Nb<sub>8</sub>Sb [R-3, rhombohedral]
functional: PBE
B<sub>0</sub>: 164 GPa

La<sub>2</sub>Ge<sub>2</sub>Bi [P4/mbm, tetragonal]
functional: r²SCAN
calculated density: 7.63 g/cm3
ΔE vs. competing phases: 104 meV atom⁻¹
cohesive energy E<sub>c</sub>: 4.46 eV per atom
Fermi-level density of states: 0.46 per eV per atom

Sn<sub>2</sub>MnO<sub>6</sub> [P4<sub>2</sub>/mnm, tetragonal]
functional: PBE
calculated density: 6.22 g/cm3
ΔE vs. competing phases: 48 meV atom⁻¹
cohesive energy E<sub>c</sub>: 4.81 eV per atom

cubic Na<sub>3</sub>PSe<sub>4</sub>
functional: PBE
total magnetic moment per atom: 0.0 μB/atom

Mn<sub>3</sub>Na<sub>2</sub>F<sub>12</sub> [P2, monoclinic]
functional: r2SCAN+U
calculated density: 3.30 g/cm3
ΔE vs. competing phases: 51 meV atom⁻¹

RuLi<sub>2</sub>F<sub>6</sub> [P4<sub>2</sub>/mnm, tetragonal]
functional: r2SCAN+rVV10
total magnetic moment per atom: 0.0 μB/atom

WMnI<sub>5</sub> [Cmme, orthorhombic]
functional: r2SCAN+U+rVV10
theoretical min. direct gap: 2.96 eV

CuNb3Se6 [P-62m]
functional: r2SCAN+rVV10
average volume per atom: 21 Å^3/atom

PbMnO3 [Pnma]
functional: r2SCAN+U
average volume per atom: 12 Å^3/atom

tetragonal PdO [P42/mmc]
functional: r²SCAN
calculated density: 8.13 g/cm3
ΔE vs. competing phases: -128 meV atom⁻¹
cohesive energy E<sub>c</sub>: 4.06 eV per atom
Fermi-level density of states: 0.19 per eV per atom
expt.: density = 8.31 g/cm³, cohesive energy = 741 kJ/mol (heats of formation)

CsCuNpTe3 [Cmcm]
functional: HSE06
theoretical min. direct gap: 1.48 eV

CuNI [C2/m, monoclinic]
functional: r²SCAN
total magnetic moment per atom: 0.0 μB/atom

Sr<sub>2</sub>NI [R-3m, rhombohedral]
functional: r²SCAN
calculated density: 4.86 g/cm3
cohesive energy E<sub>c</sub>: 3.71 eV per atom

LaRbCs<sub>2</sub>F<sub>6</sub> [P2<sub>1</sub>/c, monoclinic]
functional: PBE
ΔE<sub>f</sub>: -3.3 eV per atom

Na2CdO2 [P21/c]
functional: r²SCAN
theoretical band gap: 1.3 eV

sudovikovite (PtSe<sub>2</sub>)
functional: r2SCAN+D4
E<sub>exf</sub> per unit area: 19.6 meV/Å^2
IP of the freestanding monolayer: 5.94 eV
isolated-layer net areal moment density m/A: 0 μB per nm²
theoretical difference between the minimum direct gap and the fundamental band gap of the freestanding monolayer: 0.23 eV
theoretical band gap shift of the free-standing single layer relative to the bulk: 1.58 eV

MnThH<sub>3</sub> [P4/mmm, tetragonal]
functional: r²SCAN
ΔE<sub>f</sub>: -0.2 eV per atom

Pt<sub>3</sub>MnO<sub>6</sub> [Cmmm, orthorhombic]
functional: HSE06
theoretical min. direct gap: 1.32 eV

zinc-blende BN
functional: HSE06
theoretical band gap: 5.8 eV
expt.: band gap = 6.0 eV (cubic (zincblende), indirect)

BaCsCl<sub>3</sub> [Imma, orthorhombic]
functional: PBE
ΔE<sub>f</sub>: -2.4 eV per atom

BiLuF<sub>6</sub> [P-6, hexagonal]
functional: a learned potential, harmonic, on a structure that the potential relaxed and DFT didn't
wavenumber of the lowest-lying q = 0 optical phonon computed with an ML potential (negative for an unstable mode): 56 cm⁻¹
maximum phonon frequency at Γ from a machine-learned interatomic potential (no NAC): 474 cm⁻¹
minimum phonon frequency over cell-doubling q-points with a machine-learned interatomic potential (negative values denote imaginary frequencies): 34 cm⁻¹
largest imaginary phonon frequency from a machine-learning potential (given as negative, 0 if none): 0 cm⁻¹
highest phonon frequency from a machine-learned interatomic potential: 474 cm⁻¹
mean phonon frequency ⟨ω⟩ (MLIP): 252 cm⁻¹

NiF<sub>3</sub> [R-3, rhombohedral], transition: Curie
functional: r2SCAN linear response
Weiss temperature from linear-response exchange parameters: 83 K
magnon band width W<sub>mag</sub> (linear-response method): 35 meV

Ni<sub>6</sub>LaP<sub>2</sub> [Cmcm, orthorhombic]
functional: r²SCAN
ΔE<sub>f</sub>: -0.5 eV per atom

ordered CsAgBr<sub>0.5</sub>Cl<sub>2.5</sub> [I4mm, tetragonal]
functional: HSEsol
total magnetic moment per atom: 0.0 μB/atom